formula	functional	remark	result
a-Zn₀.₉Hf₀.₁O₁.₁/gallium nitride interface	r2SCAN with hybrid band edges	a learned potential made the glass	hole tunneling barrier 0.689 eV
iridium trifluoride (011̄2) (R3̄c) with a zinc oxide (101̄0) (P6₃mc) overlayer	r2SCAN+rVV10	-	work of separation 1.45 J m⁻²; minimum atom–atom distance between film and substrate 1.93 Å; interfacial dipole shift -2.24 eV
TiPtGe(110) (F4̄3m)/Sr₂SnS₄(100) (Ama2) interface	r2SCAN+rVV10 with HSE06 band edges	-	valence-band edge of the film above that of the substrate 1.70 eV; conduction-band edge of the film above that of the substrate -0.379 eV
phosphorene/hafnium disulfide van der Waals heterostructure	r2SCAN+rVV10 with HSE06 band edges	this method failed a lab check: barrier for holes	valence-band edge of the bottom layer above that of the top layer -1.40 eV
P31c Si3N4(10-10) on P-4m2 AlInP2(112) [zincblende (110)]	r2SCAN+rVV10	-	work of separation 2.14 J m⁻²; minimum atom–atom distance between film and substrate 1.86 Å; interfacial dipole shift 1.64 eV
gallium antimonide (001) covered by rhenium	r2SCAN with HSE06 band edges	this method failed a lab check: a barrier's change between two contacts on one III–V crystal; this method failed a lab check: a barrier's change between two nitrides or other such compounds on Si or Ge	Schottky barrier to the conduction band 0.457 eV; Schottky barrier to the valence band 0.0806 eV
gallium nitride (112̄0) (P6₃mc)/CZTS(100) (I4̄) interface, coincidence cell 2	r2SCAN+rVV10 with HSE06 band edges	-	valence-band edge of the film above that of the substrate -1.75 eV; conduction-band edge of the film above that of the substrate 0.118 eV
yttrium oxyfluoride (0001) (R3̄m)/boron nitride (110) (F4̄3m) interface	r2SCAN+rVV10 with HSE06 band edges	-	valence-band edge of the film above that of the substrate 0.186 eV; conduction-band edge of the film above that of the substrate 1.05 eV